Crystal & Space group & Theory & Result \\
\hline
Rb$_{2}$KMoF$_{6}$ & No. 225 & r²SCAN+U & mean local plus induced spin moment per Mo atom 3 Bohr magnetons \\
Zr$_{5}$Si$_{2}$As$_{2}$ & No. 64 & DFT-r2SCAN & Im ε$_{inter}$ at ħω = 0.5 eV 67; Im ε$_{inter}$ at ħω = 0.75 eV 48; Im ε$_{inter}$ at ħω = 1 eV 37; Im ε$_{inter}$ at ħω = 1.25 eV 29; Im ε$_{inter}$ at ħω = 1.5 eV 21; Im ε$_{inter}$ at ħω = 2 eV 14 \\
La$_{3}$CrIn$_{3}$Ge$_{2}$ & No. 189 & DFT-r2SCAN & main component V$_{zz}$ of the EFG tensor at Ge -11.6 ×10²¹ V/m²; η$_{Q}$(Ge) 0.00; magnitude of the Ge quadrupole coupling constant 55.0 MHz; highest nuclear quadrupole resonance frequency of germanium 9.16 MHz \\
SrPtAsO$_{6}$ & No. 149 & DFT-r2SCAN & mean local plus induced spin moment per Pt atom 1 Bohr magnetons \\
TaMnNiPt & Pmmm & DFT-r2SCAN & average Ta Bader charge 1.25 e; average Mn Bader charge 0.39 e; average Ni Bader charge -0.29 e; average Pt Bader charge -1.35 e \\
LaRhGe$_{2}$ & No. 71 & DFT-r2SCAN & interband ε$_{2}$ averaged over 800–2500 nm 29 \\
Ni$_{4}$ZnAl$_{5}$ & No. 123 & DFT-r2SCAN & volume per atom 12.3 Å³/atom \\
Rh2MnPb & Fm-3m & DFT-r2SCAN & DOS at the Fermi level (SOC included) 0.34 per eV per atom \\
Tb(SO$_{4}$)(OH) & No. 14 & DFT-r2SCAN & elastic stiffness C46 -7.1 GPa \\
YZr$_{2}$Zn & No. 99 & DFT-r2SCAN & Im ε$_{inter}$ at ħω = 3 eV 14; Im ε$_{inter}$ at ħω = 5 eV 6.6 \\
SrCa$_{2}$Pd$_{7}$B$_{2}$ & No. 166 & DFT-r2SCAN & average Sr Bader charge 1.36 e; average Ca Bader charge 1.37 e; average Pd Bader charge -0.61 e; average B Bader charge 0.09 e \\
Ti$_{6}$P$_{2}$N & No. 12 & DFT-r2SCAN & d$_{NN}$(Ti–N) 2.06 angstrom; d$_{NN}$(Ti–P) 2.48 angstrom \\
V$_{4}$NiAuC$_{2}$ & No. 187 & DFT-r2SCAN & vanadium 3d occupation number per atom 3.9; barycentre of the filled part of the V 3d band referenced to the Fermi energy -2.61 eV; nickel 3d occupation number per atom 8.8; barycentre of the filled part of the Ni 3d band referenced to the Fermi energy -2.02 eV; gold 5d occupation number per atom 9.6; barycentre of the filled part of the Au 5d band referenced to the Fermi energy -5.07 eV \\
Ag3O2(CO3)2 & P21/c & DFT-r2SCAN & silver 4d occupation number per atom 9.2; barycentre of the filled part of the Ag 4d band referenced to the valence band edge E$_{v}$ -4.13 eV; carbon 2p occupation number per atom 1.4; barycentre of the filled part of the C 2p band referenced to the valence band edge E$_{v}$ -6.99 eV; oxygen 2p occupation number per atom 4.7; barycentre of the filled part of the O 2p band referenced to the valence band edge E$_{v}$ -4.14 eV \\
NaCdBi & No. 186 & DFT-HSE06 & calculated SOC-corrected band gap 0.00 eV \\
TaMoFe$_{4}$ & No. 164 & DFT-r2SCAN & G 105 GPa; E-modulus 267 GPa; Poisson ratio 0.28; theoretical density 10.4 g/cm^3; B 198 GPa; universal elastic anisotropy index 0.11 \\